compound & theory & remark & E$_{f}$(V_W) [eV] & formation energy of the W self-interstitial atom (SIA) [eV] \\
\hline
volume diffusion of tungsten in its own lattice & RPBE & the same calculation in r2SCAN missed its lab check & 3.18 & 10.24 \\